Calculated properties

HSE06 predicts that C$_{2}$H$_{5}$IN$_{6}$PbS (P2$_{1}$/c) has a calculated layer band gap of 3.90 eV. HSE06 gives Hf1 Se2 (P$\bar{3}$m1) a calculated layer band gap of 1.31 eV. r2SCAN+rVV10 gives Sc1 Se2 (P$\bar{1}$) a calculated layer band gap of 1.92 eV and a calculated layer least direct gap of 2.23 eV. r2SCAN+rVV10 predicts that La1 Se3 (Cmcm) has a calculated layer band gap of 0.00 eV. r2SCAN+rVV10 predicts that Br1 F6 Na1 (C2/m) has a calculated layer band gap of 4.33 eV and a calculated layer least direct gap of 4.34 eV. HSE06 gives F1 Mn5 O9 (P1) a calculated layer band gap of 2.42 eV. HSE06 predicts that Ag1 Al1 P2 Se6 (C2) has a calculated layer band gap of 2.49 eV. HSE06 predicts that C$_{3}$H$_{4}$KN$_{7}$O (P2$_{1}$) has a calculated layer band gap of 5.20 eV. HSE06 gives Ag1 As2 F12 (P$\bar{1}$) a calculated layer band gap of 3.02 eV. HSE06 predicts that Sb2Te3 (R-3m) has a calculated layer band gap of 1.10 eV. r2SCAN+U+rVV10 gives VO(SeO$_{3}$)·H$_{2}$O (P$\bar{1}$) a calculated layer band gap of 2.24 eV and a calculated layer least direct gap of 2.31 eV. HSE06 gives Br6 Mg2 Sn1 (P$\bar{3}$1m) a calculated layer band gap of 3.88 eV. HSE06 gives Ga1 S3 Sb1 (Pnma) a calculated layer band gap of 2.60 eV. HSE06 gives CH$_{5}$NTeZn (Pbca) a calculated layer band gap of 3.60 eV. HSE06 gives As2 Sb1 (C2/m) a calculated layer band gap of 1.14 eV. HSE06 gives Br1 Sc1 Se1 (Pmmn) a calculated layer band gap of 2.50 eV. HSE06 gives SiAs (Cmc21) a calculated layer band gap of 2.40 eV. HSE06 predicts that C$_{10}$H$_{18}$O$_{10}$Sr (P$\bar{1}$) has a calculated layer band gap of 5.98 eV. HSE06 gives In2 S5 Sn2 (C2/m) a calculated layer band gap of 1.30 eV. HSE06 predicts that F4 Ni1 Sn1 (C2) has a calculated layer band gap of 5.32 eV. r2SCAN+rVV10 gives As1 Ga1 Ge1 Se1 (P3m1) a calculated layer band gap of 1.96 eV and a calculated layer least direct gap of 2.11 eV. HSE06 gives H2 K1 N1 O3 Se1 (P2$_{1}$/c) a calculated layer band gap of 6.01 eV. HSE06 predicts that Li2C6H4O8S2·2H2O (P-1) has a calculated layer band gap of 4.37 eV. HSE06 gives S6 Ti2 V1 (P$\bar{1}$) a calculated layer band gap of 0.58 eV. HSE06 predicts that Ga2 Mg2 S3 Te2 (P$\bar{3}$m1) has a calculated layer band gap of 2.45 eV. HSE06 predicts that Br2 Fe1 (C2/m) has a calculated layer band gap of 3.02 eV. r2SCAN+rVV10 gives Hg1 O4 Re1 (P2$_{1}$/c) a calculated layer band gap of 3.43 eV, a calculated layer least direct gap of 3.46 eV and a calculated layer band gap with spin-orbit coupling of 3.39 eV. r2SCAN+rVV10 predicts that Nb1 Se2 (R3m) has a calculated layer band gap of 0.08 eV and a calculated layer least direct gap within one spin of 1.24 eV. HSE06 predicts that Cl2 I1 Ir1 (P$\bar{1}$) has a calculated layer band gap of 2.84 eV. HSE06 gives Cl7 In3 S1 (P3m1) a calculated layer band gap of 4.49 eV. r2SCAN+rVV10 gives Hf1 Rb1 Se3 Tl1 (P2$_{1}$/m) a calculated layer band gap of 1.67 eV, a calculated layer least direct gap of 1.70 eV and a calculated layer band gap with spin-orbit coupling of 1.56 eV. HSE06 gives As2 Hg1 (C2/m) a calculated layer band gap of 0.53 eV.